Computed values

1. Ca₅Ir₃O₁₂ in P-62m, No. 189, selenium on the oxygen site (4-fold site), 1 out of 24: DFT (LDA) density of electronic states g(E) within roughly 0.4 eV on either side of the Fermi level 0.575 states/eV per atom
2. CoB in Pnma, No. 62: optPBE-vdW enthalpy of formation -0.36 eV atom⁻¹
3. In₂GaSb₃ in P2₁, No. 4: mBEEF (remark: doubtful: the k-points may have missed a band edge, or a crossing of bands) calculated HOMO-LUMO energy gap ΔEHL 0.039 eV
4. Ni₅O₈ in C2/m, No. 12, (100) surface, film thickness 13.5 Å: vdW-DF2 (remark: not the ground state) largest on-site spin moment 1.405 Bohr magnetons
5. Heusler HfPd₂Al in Fm-3m, No. 225, (110) surface, film thickness 4.5 Å: MGGAC density of electronic states g(E) within roughly 0.2 eV on either side of the Fermi level 0.893 states/eV per atom
6. BaSrAl₄ in F-43m, No. 216, calcium on the strontium site, 1 out of 4: DFT (r2SCAN) cell length a 8.364 angstrom, average distance from the impurity site to the 16 nearest atoms 3.486 angstrom, per-atom volume change ΔV/V0 -1.110 %
7. Mg2Cd2Se3Te in R3m, neutral Cu interstitial, 32-atom cell: DFT (r2SCAN) maximum displacement of a host atom from its unrelaxed position 0.208 angstrom
8. Fe₃Al in Fm-3m, No. 225, nickel on the aluminum site, 1 out of 8: PET-OMat-S (machine-learned potential) substitutional energy 0.98 eV